Simulation summary

DFT (PBEsol) gives orthorhombic Ta3W5 (space group Pmmm) an E_f of -0.08 eV atom⁻¹.